Computed values

A gain peak (mostly the Si-H stretch of SiH bonded to B and two Si) in the infrared difference spectrum (after less before, reacting groups only, field normal to the surface, 20 cm-1 line width) of the step BH3(g) + H* → BH2* + H2(g) (at a surface Si atom) on H-covered Si(001)-2×1 (2.4 nm² cell) was studied in r2SCAN+rVV10 (remark: the product may have lower forms), where its ν̃_harm equals 2113 cm^-1.
C on Si's site next to Ga on Si's site in alpha-quartz SiO2 (P3221) (charge -1, C1 symmetry, local vibrational mode: the 3rd highest of 5, in a phonon gap) was studied in PBEsol at r2SCAN's lattice (remark: its lab check passed, but had no case like this), where its ν_harm equals 934 cm^-1.